| Crystal | Space group | Case | Theory | Remark | Result |
|---|---|---|---|---|---|
| the reaction CH3C(CH)O* → CH2C(CH)O* + H* on Al/Ru-terminated RuAl(110) | - | - | harmonic transition-state theory on r2SCAN+rVV10//rev-vdW-DF2 | the same calculation in rev-vdW-DF2 missed its lab check on barriers; the slab's lower magnetic state isn't used | log10 of the forward rate constant in s⁻¹ (200 °C) 7.1; log10 of the forward rate constant in s⁻¹ (300 °C) 8.1; log10 of the forward rate constant in s⁻¹ (400 °C) 8.8; log10 of the backward rate constant in s⁻¹ (300 °C, per site at unit coverages) 6.3 |
| CH3O adsorbed on Ir(111) precovered with 1.9 (EtCp) per nm² | - | 1.61 nm² cell | rev-vdW-DF2 | - | net Bader charge on the adsorbate -0.48 e; work function change on adsorption 0.08 eV; highest harmonic wavenumber of the adsorbate 2904 cm-1 |
| In-Zn-O in the amorphous phase (In:Zn at. ratio 1:3) | - | In atom (bonded to 6 O; to 5 O without the defect; 2.75 Å from the defect) at interstitial H (charge -1; as a hydroxyl; nearest metals Zn at 2.4 Å, Zn at 2.7 Å, Zn at 2.7 Å, In at 2.8 Å and In at 2.9 Å) | r2SCAN meta-GGA | not checked against measurements; a learned potential made the glass; it may ionize in a larger cell; metals trap two of the electrons, and in HSE06 such forms are almost never as stable as charge +1; includes a lasting rearrangement of the glass; without the cell's charged background, about 0.2 eV higher per unit of positive charge; with the core hole its sign may differ | initial-state In 1s binding-energy shift (relative to its element's mean in the defect-free film) -0.19 eV; initial-state In 1s binding-energy shift (relative to the same atom without the defect) -0.28 eV |
| amorphous mixed oxide of indium, gallium and zinc in the atomic proportions 3:2:1 | - | O atom (neighbours In at 2.13 Å (which has 5 O), In at 2.29 Å (5 O), In at 2.32 Å (6 O), In at 2.33 Å (5 O); 2.4 Å from the defect) at an O vacancy (charge 0; the missing O was bonded to 3 In; nearest metals In at 1.9 Å, In at 1.9 Å, In at 2.5 Å, In at 3.0 Å and Ga at 3.4 Å) | LAK with a full core hole on r2SCAN geometries | such values missed their lab check; a learned potential made the glass | shift of the onset of the O K-edge absorption (relative to the same atom without the defect) -0.32 eV; shift of the centroid of the O K-edge absorption (relative to the same atom without the defect) -0.34 eV |
| Si2N2O | No. 36 | Ti at the Si position (TiSi), total magnetic moment 0 μB for q = 0 and 1 μB for q = -1 | HSE06 + one-dimensional multiphonon theory | such values missed their lab check badly, and real capture can be far faster | direct multiphonon capture cross-section at 300 K (electron capture at charge 0) 6.5e-21 cm²; direct multiphonon capture cross-section at 150 K (electron capture at charge 0) 4.4e-21 cm²; direct multiphonon capture cross-section at 450 K (electron capture at charge 0) 1.3e-20 cm²; direct multiphonon capture coefficient at 300 K (electron capture at charge 0) 1.1e-13 cm³/s; activation energy of the capture cross-section near 300 K (electron capture at charge 0) 0.03 eV |
| the reaction AlI3* → AlI2* + I* on Al/Rh-terminated RhAl(110) precovered with 5.9 Cl per nm² | - | 1.01 nm² cell | optB88-vdW//rev-vdW-DF2 | the same calculation in rev-vdW-DF2 missed its lab check on clean surfaces' barriers; the saddle has no imaginary mode on a rigid slab | energy of the transition state relative to the gas-phase reactant -1.61 eV |
| Mo2C | No. 60 | Cl in an interstitial position (Cl(i)), most stable site, Cl next to 6 Mo and 3 C, host C displaced off the lattice sites, Cl taken from HCl with release of H2 | PBEsol on rescaled r2SCAN geometries | not checked against measurements; the lowest interstitial has a host atom off its site, which may take a high barrier to reach; in the undisturbed crystal it would dissolve less, bind to vacancies more strongly and perhaps move faster | solution energy (without zero-point energy) 5.68 eV; solution energy (with zero-point energy from r2SCAN) 5.69 eV |
| gaseous GaMe(NMe2) | - | name: (dimethylamido)(methyl)gallium | G0W0@ωB97X-D3(BJ)//ωB97X-D3(BJ) | not checked against measurements | binding energy of occupied level 13 (counted from the highest, with levels of like energy grouped) 19.9 eV; binding energy of occupied level 14 (counted from the highest, with levels of like energy grouped) 21.9 eV; binding energy of occupied level 15 (counted from the highest, with levels of like energy grouped) 22.7 eV; binding energy of occupied level 16 (counted from the highest, with levels of like energy grouped) 25.5 eV; binding energy of occupied level 17 (counted from the highest, with levels of like energy grouped) 27.3 eV |